Simulation summary

Calculations on oxygen vacancy in amorphous In–W–Zn–O (In:W:Zn = 3:1:2) with r2SCAN (remark: a learned potential made the glass; not checked against measurements; the RPA puts such levels lower in energy; single trapped electrons weren't searched, and may be lower in hybrids; some of its traps are shallow in r2SCAN, and may ionise in a larger cell; at some sites another trap is over 1 eV lower) yield a standard deviation among sites of the thermodynamic charge transition level (+2/0) of 0.36 eV and a standard deviation over sites of the transition level ε(+2/0), including any exothermic hop at each charge of 0.27 eV.

With transition-state theory with Eckart tunneling on ωB97M-V//ωB97X-D3(BJ), we obtain for the gas-phase formation of InH3 and HCl from InH2Cl and H2 by protonolysis (remark: this method missed its lab check on rates) a log10(k∞/k_coll) at 100 °C of -20.2, a log10(k∞/k_coll) at 200 °C of -16.6, a log10(k∞/k_coll) at 300 °C of -14.2 and a log10(k∞/k_coll) at 400 °C of -12.5.

Calculations on an O atom (bonded to 1 Ga and 3 Zn at 1.85 to 2.15 Å) in amorphous Ga-Zn oxide (Ga:Zn = 1:2) (defect-free, quenched sample 3) with HSE06 on r2SCAN geometries (remark: such values missed their lab check; a learned potential made the glass) yield a C_Q(¹⁷O) of -2.68 MHz.

With r2SCAN+rVV10, we obtain for a lone Ir adatom at a square-microfaceted A step on Pt(111) (remark: this method missed its lab check on barriers; functionals disagree on its spin; the slab's magnetism may be an artefact) a migration barrier on the upper terrace, by hopping of 0.282 eV, a diffusion barrier for hopping along the lower step edge of 1.043 eV, an E_hop for descent over the step (from the upper edge) of 0.512 eV, an Ehrlich–Schwoebel barrier for hopping (step-descent saddle energy minus terrace saddle energy) of -0.112 eV, an exchange barrier for interlayer transport down the step, measured from the upper-edge site of 0.136 eV and an Ehrlich–Schwoebel barrier for exchange (step-descent saddle energy minus terrace saddle energy) of -0.488 eV.

Calculations on the reaction HfH3* + F* + SiH4(g) → HfH4* + SiH3F(g) at a top Hf atom (originally bonded to 6 F; already out on the surface, 6.3 Å from its lattice site) on fluorinated monoclinic HfO2(-111), with 18.3 F per nm² (in a rebuilt form of the surface, 1.31 nm² cell) with ωB97M-V//r2SCAN+rVV10 (remark: not checked against measurements; includes a rearrangement of the surface; the last uptake includes an O atom's return to its site; the surface has many rebuilt forms, and lower ones may exist; the surface is metastable, as it has a lower form) yield a reaction energy of the ligand's uptake of 0.86 eV.

With PBEsol on r2SCAN geometries, we obtain for vacancy-assisted Ni migration in TiSi2 (titanium disilicide) (Cmcm, #63) (on Ti's site, paired with a vacancy of Ti, axes a < c < b, rich limits set by the pure elements or spontaneous vacancies, ignoring other compounds) (remark: the same calculation in r2SCAN missed its lab check; diffusion in real samples may be far faster) a Q with thermal equilibrium vacancies (Ti-rich limit) of 6.47 eV and a Q with thermal equilibrium vacancies (Si-rich limit) of 4.45 eV.

Calculations on N on O's site near the interface of SiO2 on the polar faces of Al0.25Ga0.75N (1.3 Å into the amorphous SiO2 from interface 1, the metal face, (0001), of Al0.25Ga0.75N against SiO2, at a site bonded to 1 Ga + 2 Si) with r2SCAN (remark: one site in one model; the same calculation in HSE06 missed its lab check) yield an E(0/-1) − EV, with EV of Al0.25Ga0.75N of 1.16 eV.

With PBEsol on rescaled r2SCAN geometries, we obtain for a pair of substitutional ruthenium (replacing molybdenum) and interstitial carbon atoms in Mo (molybdenum) (Im-3m, #229) (108-site supercell) (remark: not checked against measurements) an Eb of the most stable configuration found (Eb > 0 for attraction) of 0.477 eV.

Calculations on Mg- and Ta-codoped o-ZrO2 (Pca2₁), Mg at 6.25% and Ta at 12.5% of the cation sublattice (stress-free, one quasi-random Zr26Ta4Mg2O64 cell) with r2SCAN+rVV10 (remark: not checked against measurements) yield a computed band gap (counting any defect levels) of 3.93 eV.

Calculations on a Si dangling bond (backed by three O) with B in place of the Si (charge 0; 4.1 Å into the amorphous SiO2 from the interface; nearest its centre are B at 0.0 Å, O at 1.4 Å and O at 1.4 Å) in a stack of SiO2 on Si(110) with PBEsol on HSE06 geometries (remark: atoms' shifts narrowly missed their lab check; one small model of the interface) yield a defect-induced initial-state ΔEB(O 1s) for one atom at a distance of 4.0 Å from the defect center of 0.00 eV.

With B2GP-PLYP-D3(BJ)//ωB97X-D3(BJ), we obtain for e⁻ + NbCl5(py) → NbCl4(py)⁻ + Cl (gas-phase DEA) (py: pyridine) (remark: not checked against measurements) a 0 K thermochemical threshold energy of 1.00 eV.

Calculations on Si solute atom in the [001]-tilt Σ5 (310) symmetric grain boundary of bcc Ta (one solute atom per 1.04 nm²) with r2SCAN (remark: only its sign was checked against measurements; the host has moments that may be an artifact; the cut leaves faces that lie above the crystal's plain ones) yield an effect of solute on work of separation, per solute atom, Rice-Wang (positive = cohesion-enhancing, negative = embrittling), ground-state solute site on either fracture surface of -0.72 eV and a ΔW_sep (solute at its lowest-energy fracture-surface site) of -0.11 J/m².

Calculations on one impact of a neutral 50 eV Ar atom on clean Cu(111) (incident at 55° from the normal, on a line that passes 1.03 Å from Cu at the top and 1.82 Å from Cu at the top, slab at 0 K, at the moment of the greatest force on the projectile) with r2SCAN molecular dynamics (remark: one trajectory, not a mean) yield a F_projectile of 54.8 eV/Å, a d(projectile–nearest Cu) of 1.44 Å, a depth of the projectile relative to the highest host atom (positive below, negative above) of -1.26 Å and a projectile KE of 33.94 eV.

With rev-vdW-DF2, we obtain for CH3NCH2 adsorbed on Si-terminated MnP-type RhSi(011) (axes b < a < c) precovered with 12.6 Si per nm² (1.58 nm² cell) (remark: the surface itself rearranges; the search may have missed a lower arrangement of the layer) a nearest surface Si distance from adsorbate C of 1.98 Å, a nearest surface Si distance from adsorbate N of 1.90 Å, an intra-adsorbate C–H bond length of 1.10 Å and a longest intra-adsorbate C-N bond length of 1.49 Å.

With HSE06 ΔSCF on r2SCAN geometries, we obtain for interstitial Ir in 4H-SiC (P63mc) (4H polytype, charge -1, atom: C with 3 Si at 1.76 to 1.88 Å and 1 Ir at 2.08 Å, 2.1 Å from the defect) (remark: such values missed their lab check) a ΔEB(C 1s) relative to the same site in the perfect lattice of -1.27 eV and a C 1s core-level binding energy shift relative to the average over C sites in the perfect crystal of -1.29 eV.

Calculations on a pair made of an O self-interstitial and Zr-site Ti in monoclinic zirconia (P21/c, #14) (charge +1, C1 symmetry) with HSE06 at r2SCAN's lattice yield a bond length r(O–O) in the defect center of 1.331 Å.

With transition-state theory with Eckart tunneling on PBE0-D3(BJ)//ωB97X-D3(BJ), we obtain for the gas-phase oxidative addition Ir(acac)(CO)2 + GeH4 → IrH(GeH3)(acac)(CO)2 (acac: acetylacetonate) (remark: the same calculation in ωB97M-V missed its lab check on rates; may be far slower at low pressure) a base-10 logarithm of the limiting high-pressure rate constant k∞ in cm³ molecule⁻¹ s⁻¹ at 100 °C of -22.8, a base-10 logarithm of the limiting high-pressure rate constant k∞ in cm³ molecule⁻¹ s⁻¹ at 200 °C of -20.8, a base-10 logarithm of the limiting high-pressure rate constant k∞ in cm³ molecule⁻¹ s⁻¹ at 300 °C of -19.5 and a base-10 logarithm of the limiting high-pressure rate constant k∞ in cm³ molecule⁻¹ s⁻¹ at 400 °C of -18.5.

With RPBE//rev-vdW-DF2, we obtain for adsorbed Si2Cl6 on the Ni/Si-terminated (111) surface of NiSi at a cyclopentadienyl precoverage of 1.9 nm⁻² (1.54 nm² cell) (remark: the same calculation in rev-vdW-DF2 missed its lab check on clean surfaces) an adsorption energy E_ads (negative = bound) of 0.47 eV.

Calculations on Ta substituting for S in free-standing monolayer 2H-WS2 with r2SCAN+rVV10 with spin–orbit coupling (remark: such values missed their lab check) yield a (+1/0) thermodynamic transition level above the valence band edge of 0.72 eV, a donor ionization energy (+1/0) of 0.99 eV, a position of the +1/0 defect transition level relative to E_vac of -5.00 eV, an acceptor ionization energy (0/−1) of 2.01 eV, a (0/−1) thermodynamic transition level below the conduction band edge of -0.30 eV and a position of the 0/-1 defect transition level relative to E_vac of -3.71 eV.

Calculations on an ordered monolayer of the thiol C12H26S (R-SH → RS* + ½ H2, R = dodecyl) on bare Ni(111) (3.85 molecules per nm², 1 per cell) with optB88-vdW on rev-vdW-DF2 geometries (remark: not checked against measurements; noisy by about 0.05 eV) yield a WF of the uncoated surface of 5.39 eV.

With r2SCAN+rVV10, we obtain for Mo_6 cluster on the clean GaN(10-10) surface (lowest form found, unreacted with the surface) (remark: this method missed its lab check; the intact adatom is only metastable; a larger cell may hold a lower, longer shape; the flat form isn't level) an energy per atom to break the cluster up completely into isolated adatoms on the surface of 1.48 eV and a ΔE for detaching one adatom to infinite separation on the surface of 2.08 eV.

Calculations on a Zr atom (bonded to 3 N and 5 C, and to F of the surface) of intact adsorbed ZrCp(NMe2)3 on fluorinated monoclinic HfO2(-111), with 18.3 F per nm² (coverage 0.76 per nm²) with PBEsol ΔSCF on r2SCAN+rVV10 geometries (remark: its lab check passed, but had no case like this; the surface is metastable, as it has a lower form; partly dissociated, with a bond stretched by over 18%; its calibration, in a metal, may not carry over; a bond of the surface opens; less sure for a transition metal in a compound) yield a Zr 3d5/2 binding energy (referenced to the vacuum level of the adsorbate-free surface, calibrated to one measured line) of 187.13 eV.

Calculations on the reaction AlCl* → Al* + Cl* on Al/Rh-terminated RhAl(110) precovered with 4.9 AlCl per nm² (1.01 nm² cell) with harmonic transition-state theory on rev-vdW-DF2 (remark: this method missed its lab check on clean surfaces' barriers; an adsorbed state may be short-lived; the barrier may be too high, as the path starts above the reactants' lowest state) yield a log10 of the reverse rate coefficient in s⁻¹ per surface site at 300 °C, for unit coverages of the reacting species of 8.0.

With rev-vdW-DF2//r2SCAN+rVV10, we obtain for OH on an AlN(0001) slab with 75% as many F as top Al atoms (coverage 1.00 per nm², intact) (remark: not checked against measurements; the slab has an unscreened polarization field; a bond of the surface opens) an adsorption energy (negative if bound) of -2.43 eV.

Calculations on a surface Ti atom (bonded to 5 O, and to F of the adsorbate; 1.6 Å below the adsorbate-free surface's top heavy atom) beside intact adsorbed XeF2 on OH-terminated anatase TiO2(001) (4.7 terminal OH nm⁻²) (coverage 0.78 per nm²) with r2SCAN ΔSCF on r2SCAN+rVV10 geometries (remark: its lab check passed, but had no case like this; the real surface's full reconstruction is left out; its calibration, in a metal, may not carry over; at best metastable, as a reacted form is lower; less sure for a transition metal in a compound) yield a Ti 2p3/2 binding energy (referenced to the vacuum level of the adsorbate-free surface, calibrated to one measured line) of 463.42 eV.

With r2SCAN with HSE06 band edges, we obtain for Si-site Pd in alpha-quartz silica (remark: less sure for a partly filled d or f shell; an unsure finite-size correction; the host's gap may be too narrow) a (−2/−4) thermodynamic transition level above the valence band edge of 6.86 eV and a (−2/−4) thermodynamic transition level below the conduction band edge of 0.93 eV.

With RPBE//r2SCAN+rVV10, we obtain for the reaction WF6 → WF5* + F* (dissociative adsorption) on clean Al(111) (1.10 nm² cell) (remark: not checked against measurements) an adsorption energy before reaction (negative if bound) of -0.41 eV and a reaction energy relative to the separated reactants of -0.30 eV.

Calculations on K migration by the vacancy mechanism in MoN (Pnma) (on Mo's site, paired with a vacancy of Mo, axes b < c < a) with RPBE on r2SCAN geometries (remark: not checked against measurements; the perfect host can distort, which makes this less sure; a structure wasn't relaxed in its final electronic state; activation energies built on it missed their lab check) yield an activation energy for migration in the [010] direction of 2.90 eV, an upper bound on Em for in-plane migration in (100) of 3.18 eV, an upper bound on the migration barrier for three-dimensional diffusion of 3.57 eV and a maximum saddle-point energy of the dopant-moving jumps, with the lowest dopant–vacancy pair as zero of 0.05 eV.

Calculations on cobalt atom replacing aluminum at the Σ3 [1-10](111) symmetric tilt grain boundary in RuAl of CsCl type (one solute atom per 0.62 nm²) with PBEsol (remark: not checked against measurements; the fracture surfaces are metastable) yield an effect of solute on work of separation, per solute atom, Rice-Wang (positive = cohesion-enhancing, negative = embrittling), ground-state solute site on either fracture surface of -0.37 eV.

Calculations on Ga on Al's site next to Hf on Al's site in α-Al2O3 (R-3c) (charge 0, spin 1/2, about C3 symmetry, nucleus: O with 4 Al at 1.86 to 1.99 Å, 4.95 Å from the atom with the most spin, mean of 3 alike) with PBEsol on HSE06 geometries (remark: this charge is never the stable one) yield a Fermi contact hyperfine coupling a_iso of ¹⁷O of -5.07 MHz, an A_dip(¹⁷O) (A∥ = A_iso + 2A_dip) of -0.79 MHz, a ¹⁷O quadrupole coupling constant of 2.92 MHz and a N↑ − N↓ in the atom's Voronoi cell of 0.005 electrons.

Calculations on an O atom (bonded to 2 Ga and 1 Zn; 3.55 Å from the defect) at interstitial H (charge -1; as a hydroxyl; nearest metals Zn at 2.2 Å, Ga at 2.5 Å, Zn at 2.5 Å, Zn at 2.7 Å and Ga at 3.0 Å) in amorphous Ga-Zn-O with Ga:Zn = 1:1 with HSE06 on r2SCAN geometries (remark: such values missed their lab check; a learned potential made the glass; metals trap two of the electrons) yield a C_Q(¹⁷O) of 5.62 MHz.

Calculations on the homogeneous gas reaction in which IrH(CO)3 oxidatively adds CH4 to afford IrH2(CH3)(CO)3 with transition-state theory with Eckart tunneling on PW6B95-D3(BJ)//ωB97X-D3(BJ) (remark: the same calculation in ωB97M-V missed its lab check on rates; may be far slower at low pressure) yield a base-10 logarithm of the limiting high-pressure rate constant k∞ in cm³ molecule⁻¹ s⁻¹ at 100 °C of -28.4, a base-10 logarithm of the limiting high-pressure rate constant k∞ in cm³ molecule⁻¹ s⁻¹ at 200 °C of -25.1, a base-10 logarithm of the limiting high-pressure rate constant k∞ in cm³ molecule⁻¹ s⁻¹ at 300 °C of -23.0 and a base-10 logarithm of the limiting high-pressure rate constant k∞ in cm³ molecule⁻¹ s⁻¹ at 400 °C of -21.4.